1. BaPt<sub>2</sub>Ge<sub>2</sub> (P4/nmm): r²SCAN energy of formation -0.81 eV/atom
2. Rb<sub>2</sub>PdAs<sub>2</sub> (Cmcm): r²SCAN+rVV10 energy of formation -0.61 eV/atom
3. Ca<sub>3</sub>Mg<sub>5</sub>Pd<sub>2</sub> (P4/mbm): r²SCAN energy of formation -0.38 eV/atom
4. Li<sub>3</sub>Pd<sub>3</sub>InGaGe<sub>4</sub> (Pbam): r²SCAN energy of formation -0.41 eV/atom
5. LiSr<sub>2</sub>Mg<sub>7</sub>P<sub>2</sub> (P4/nmm): PBEsol energy of formation -0.43 eV/atom
6. ZrIBr (P-6m2): r²SCAN+rVV10 energy of formation -1.24 eV/atom
7. KLi2In2As3 (P-4m2): r²SCAN energy of formation -0.61 eV/atom
8. Lu<sub>3</sub>SiC (Pm-3m): r²SCAN energy of formation -0.60 eV/atom
9. Sc2CuGa (P4/mmm): r²SCAN energy of formation -0.48 eV/atom
10. antiperovskite La<sub>3</sub>InN (Pm-3m): r²SCAN energy of formation -1.04 eV/atom
11. TiRu<sub>2</sub>Al<sub>2</sub> (I4/mmm): r²SCAN energy of formation -0.83 eV/atom
12. Li2CuNbS4 (P-42m): r²SCAN energy of formation -1.11 eV/atom
13. potassium hexafluorosilicate (P-3m1): r²SCAN energy of formation -3.42 eV/atom; vs measured: K2SiF6 (Fm-3m): formation enthalpy = -2956 kJ/mol, or -3.4041 eV/atom (298 K)
14. Ac3GaN (Pnma): r²SCAN energy of formation -0.78 eV/atom
15. ThPd2Be2 (I4/mmm): PBEsol energy of formation -0.54 eV/atom
16. Ir5Zn2GeB2 (P4/mbm): r²SCAN energy of formation -0.28 eV/atom
17. Ca<sub>2</sub>Mg<sub>2</sub>Pd (I4/mmm): r²SCAN energy of formation -0.30 eV/atom
18. Ru<sub>3</sub>Be (P4/nmm): r²SCAN energy of formation -0.10 eV/atom
19. TbNi2Si6 (Cmcm, No. 63): r²SCAN energy of formation -0.44 eV/atom
20. RaBeCl4 (I41/a): r²SCAN+rVV10 energy of formation -2.33 eV/atom
21. TiMo (Imma): PBE energy of formation -0.12 eV/atom
22. Cs<sub>2</sub>NaSbF<sub>6</sub> (Fm-3m): r²SCAN energy of formation -2.80 eV/atom
23. ThRuSn (Pnma): r²SCAN energy of formation -0.59 eV/atom
24. CsCuS<sub>2</sub> (Cmcm): r²SCAN+rVV10 energy of formation -0.69 eV/atom
25. MgZr<sub>2</sub>Re (Fm-3m): PBE energy of formation -0.10 eV/atom
26. Ti2ReGe2 (P4/mbm): r²SCAN energy of formation -0.53 eV/atom
27. MoBeB<sub>4</sub> (P-6m2): r²SCAN energy of formation -0.18 eV/atom
28. KIn<sub>2</sub>Sn<sub>2</sub> (I4/mmm): r²SCAN energy of formation -0.21 eV/atom
29. Na<sub>4</sub>SnSb<sub>3</sub> (Fmm2): r²SCAN+rVV10 energy of formation -0.38 eV/atom
30. Na<sub>5</sub>Ir<sub>2</sub>(HF<sub>2</sub>)F<sub>10</sub> (C2), no spin: r²SCAN energy of formation -2.26 eV/atom
31. NaZnNb3O9 (R-3): r²SCAN energy of formation -2.62 eV/atom
32. KNaZrTe<sub>3</sub> (P2<sub>1</sub>): r²SCAN+rVV10 energy of formation -1.10 eV/atom